Computed values

Formula; Symmetry; System; Theory; Remark; Result
As1 Ca1 In1 (1 0 0) surface; P4/nmm, tetragonal; 12.5 Å film; WC; -; DOS near EF (about ±0.2 eV) 0.299 states/eV per atom
Au1 Ti1; -; (100) surface slab, about 14 Å thick, with Cu for the outermost Au; SOGGA; -; "DOS near EF (about ±0.2 eV) 1.119 states/eV per atom; spin polarization near the Fermi level 12.04 %; largest single-site spin moment (m_max) 0.985 Bohr magnetons"
Cl6 Cs2 Mn1 Tl1; -; (110) surface slab, about 8 Å thick (on the ordered crystal's own axes), with Br for the outermost Cl; r2SCAN; -; "DOS near EF (about ±0.2 eV) 0.281 states/eV per atom; spin polarization near the Fermi level 100 %; largest single-site spin moment (m_max) 3.902 Bohr magnetons"
Mo1 Ni1 Ru1; -; (010) surface slab, about 8 Å thick (on the ordered crystal's own axes), with Cu for the outermost Ni; r2SCAN; -; DOS near EF (about ±0.2 eV) 0.707 states/eV per atom
As1 S1 Th1 (1 0 1) surface; P4/nmm, tetragonal; 14.3 Å film; PBEsol; -; DOS near EF (about ±0.2 eV) 0.420 states/eV per atom
CeO; Fm-3m; (001) surface, 14.8 Å film; HSE03; -; DOS near EF (about ±0.2 eV) 0.644 states/eV per atom
Pt2 Si2 Zn1 (1 1 0) surface; C2/m, monoclinic; 8.2 Å film; r2SCAN; -; DOS near EF (about ±0.2 eV) 0.253 states/eV per atom
Mo1 Nb1 Ti1 Zn1 (1 1 0) surface; P4mm, tetragonal; 9.2 Å film; LDA; -; DOS near EF (about ±0.2 eV) 0.934 states/eV per atom
Bi4 Mg1 Rh2; R3̄m, rhombohedral; -; HISS; -; DOS near EF (about ±0.2 eV) 0.400 states/eV per atom
Al1 Ni5 Se2; I4/mmm, tetragonal; atomically thin sheet, 1 layer; rVV10; -; DOS near EF (about ±0.2 eV) 0.495 states/eV per atom
Au1 Ga1; -; (101̄0) surface slab, about 10 Å thick, with In for the outermost Ga; BEEF-vdW; -; DOS near EF (about ±0.2 eV) 0.418 states/eV per atom
Co5Pt2; C2/m; (100) surface, 8.0 Å film; HSE06; -; "DOS near EF (about ±0.2 eV) 0.238 states/eV per atom; largest single-site spin moment (m_max) 2.322 Bohr magnetons"
Pd2 Se3 (0 1 0) surface; Pbcn, orthorhombic; 13.0 Å film; HSEsol; -; DOS near EF (about ±0.2 eV) 0.414 states/eV per atom
Bi4 S1 Y5 (0 0 1) surface; I4/m, tetragonal; 6.1 Å film; HSE03; doubtful; DOS near EF (about ±0.2 eV) 0.328 states/eV per atom
Mo2AsS2; P21/m; (010) surface, 4.7 Å film; r2SCAN; -; DOS near EF (about ±0.2 eV) 0.498 states/eV per atom
Al4 Co1 Ir1 Rh2 (101̄0) surface; R3̄m, rhombohedral; 4.8 Å film; PBEsol; doubtful: this method may have relaxed the cell to another structure than the given one; "DOS near EF (about ±0.2 eV) 0.578 states/eV per atom; spin polarization near the Fermi level -9.79 %; largest single-site spin moment (m_max) 0.707 Bohr magnetons"
ZrS; -; (100) film, about 9 Å thick, with Te for the outermost S; rVV10; -; DOS near EF (about ±0.2 eV) 0.784 states/eV per atom
Nb1 Ta4 (0 0 1) surface; I4/m, tetragonal; 11.5 Å film; HISS; -; DOS near EF (about ±0.2 eV) 0.720 states/eV per atom
Al3 Cu4 Ir3; P2/m, monoclinic; -; r2SCAN; -; DOS near EF (about ±0.2 eV) 0.454 states/eV per atom
ZrPt8; I4/mmm; (100) surface, 8.4 Å film; PBEsol; doubtful; DOS near EF (about ±0.2 eV) 1.225 states/eV per atom
Mg1 Ni2 Sc3; P4/mmm, tetragonal; -; PBEsol; -; DOS near EF (about ±0.2 eV) 0.751 states/eV per atom
In1 La1 Mg2 Si1 (1 0 0) surface; I4mm, tetragonal; 4.4 Å film; r2SCAN; -; DOS near EF (about ±0.2 eV) 0.488 states/eV per atom
In3 Rh7 (1 1 0) surface; C2/m, monoclinic; 7.7 Å film; r2SCAN+D3(BJ)+SOC; -; DOS near EF (about ±0.2 eV) 1.014 states/eV per atom
platinum dialuminide; -; (311) surface slab, about 7 Å thick, with In for the outermost Al; r2SCAN; -; DOS near EF (about ±0.2 eV) 0.509 states/eV per atom
Sc2AgGa2; C2/m; -; PBEsol; -; "DOS near EF (about ±0.2 eV) 0.619 states/eV per atom; Hill-averaged shear modulus GH 41.08 GPa; modulus of elasticity (Hill average) 107.1 GPa; Poisson's ratio (Hill) 0.304; isotropic aggregate VP 4.933 km s⁻¹; polycrystalline shear wave velocity 2.618 km s⁻¹"
ruthenium monosulfide; P4/nmm, tetragonal; atomically thin sheet, 1 layer; rVV10; -; DOS near EF (about ±0.2 eV) 0.310 states/eV per atom
As1 Au1 C2 Ta4 (112̄0) surface; P6̄m2, hexagonal; 8.1 Å film; r2SCAN; -; DOS near EF (about ±0.2 eV) 0.534 states/eV per atom
HfPdAgIn; F-43m; (110) surface, 11.6 Å film; PBEsol; -; DOS near EF (about ±0.2 eV) 0.603 states/eV per atom
Al2 C2 Hf3 Nb1; P3m1, trigonal; -; optB88-vdW; -; DOS near EF (about ±0.2 eV) 0.330 states/eV per atom
LaAuGaAl2; Imm2; (100) surface, 8.6 Å film; SCAN+rVV10; -; DOS near EF (about ±0.2 eV) 0.552 states/eV per atom
Ag1 Mg1 Y2; -; (110) surface slab, about 10 Å thick, with Cu for the outermost Ag; rev-vdW-DF2; -; DOS near EF (about ±0.2 eV) 1.074 states/eV per atom
Cu1 Nb2 Ti1 (1 1 0) surface; P4mm, tetragonal; 9.2 Å film; r2SCAN; -; DOS near EF (about ±0.2 eV) 1.010 states/eV per atom